Computed values

QSGW gives Sn₂O₃ in R-3, #148 a least direct gap by QSGW of 5.17 eV.

QSGW predicts that In₂AgSbTe₂ in I-4m2, #119 has a least direct gap by QSGW of 0.70 eV.

QSGW gives In₂TeSe in P-6m2, #187 a least direct gap by QSGW of 1.28 eV.

QSGW gives InVO4 in Cmcm a least direct gap by QSGW of 6.39 eV.

QSGW predicts that AgIn3As2Se2 in P-4m2 has a least direct gap by QSGW of 0.64 eV.

QSGW gives rock-salt PbSe in Fm-3m a least direct gap by QSGW of 0.99 eV. In experiments on it, the smallest direct gap is 0.29 eV (rocksalt, 300 K, direct).

QSGW gives Zn₂GeSiAs₄ in I-4, #82 a least direct gap by QSGW of 1.86 eV.

QSGW gives CaPbO3 in Pnma a least direct gap by QSGW of 2.74 eV.

QSGW predicts that orthorhombic PdS₂ in Pbca, #61 has a least direct gap by QSGW of 1.89 eV.

QSGW predicts that orthorhombic WSnO₄ has a least direct gap by QSGW of 3.03 eV. When WSnO4 (β, cubic, P213) is measured, the band gap is 2.6 eV.

QSGW gives SnGa₄Sb₂Te in I-42m, #121 a least direct gap by QSGW of 0.81 eV.